Cl1 F1 Pb1, free-standing 2D crystal
functional: DFT (PBEsol)
harmonic mean of the directional hole effective masses: 0.889 m0
average two-dimensional elastic modulus E2D: 52.49 N/m

minrecordite CaZnC2O6
functional: MS1
harmonic mean of the directional hole effective masses: 2.345 m0

tetragonal ordered Hf0.75Ti0.25O2 in P-4m2, no. 115
functional: DFT (PBEsol)
remark: doubtful
harmonic mean of the directional hole effective masses: 1.143 m0

trigonal ordered Ga0.625Al0.375Te0.375Se0.625 in P3m1, no. 156
functional: rev-vdW-DF2
harmonic mean of the directional hole effective masses: 0.296 m0

monoclinic O7 Sr1 Ti3 in P21/m, no. 11
functional: DFT (PBEsol)
harmonic mean of the directional hole effective masses: 2.189 m0

OsTlCl6 in R-3m
functional: DFT (PBEsol)
harmonic mean of the directional hole effective masses: 0.894 m0
max. atomic spin moment ms: 1.721 μB

calcite-type aluminum orthoborate in R-3c, no. 167
functional: TPSS
harmonic mean of the directional hole effective masses: 1.248 m0

monoclinic ordered Sb2S0.5Se0.5Te2 in Cm, no. 8
functional: r2SCAN+rVV10
harmonic mean of the directional hole effective masses: 0.281 m0

tetragonal Ge1 In2 Te1 in I-42d, no. 122
functional: r2SCAN+D3(BJ)
remark: doubtful: the gap is so narrow that the bands may be inverted
harmonic mean of the directional hole effective masses: 0.051 m0

orthorhombic Cl1 Ga1 S1 in Amm2, no. 38, +1.5% biaxial strain in the (001) plane
functional: r2SCAN+D3(BJ)
harmonic mean of the directional hole effective masses: 1.768 m0
energy relative to the unstrained structure: 2.404 meV atom⁻¹
mean in-plane stress σ∥ (positive = tensile): 1.146 GPa

cubic Cd1 S4 Y2 in Fd-3m, no. 227, on the lattice of Sc2CdS4
functional: r2SCAN meta-GGA
harmonic mean of the directional hole effective masses: 0.523 m0

tetragonal Cs4 Cu1 K1 O2 Se1 in P4/mmm, no. 123
functional: r2SCAN meta-GGA
remark: doubtful
harmonic mean of the directional hole effective masses: 2.224 m0

monoclinic C5H5BrIN in P21/m, no. 11
functional: MGGAC
remark: doubtful
harmonic mean of the directional hole effective masses: 4.498 m0

triclinic Cd1 S2 Se4 Zn5 in P1, no. 1
functional: r2SCAN meta-GGA
harmonic mean of the directional hole effective masses: 0.315 m0

trigonal Cd3 S1 Se2 in P3m1, no. 156
functional: DFT (PBEsol)
harmonic mean of the directional hole effective masses: 0.212 m0

C3H12AlN in R3m, at 3 GPa
functional: rVV10
remark: doubtful
harmonic mean of the directional hole effective masses: 2.220 m0